Simulation summary

LaHfSbO6 (P312) by PBEsol → volume 14.2 Å³/atom
Ca3PBr3 (Pm-3m) by HSE06 → volume 29.1 Å³/atom
tetragonal Al3Ga2Ti (P-4m2) by HSE06 → volume 16.8 Å³/atom
monoclinic Ge2LuO7Y (C2) by AM05 → volume 13.9 Å³/atom